Computed values

LDA (VWN) predicts that intermetallic BaPdNiGa (space group R3m, No. 160) has a DOS near EF (about ±0.2 eV) of 0.535 states/eV per atom and a ⟨vF⟩ of 4.315 10⁵ m/s.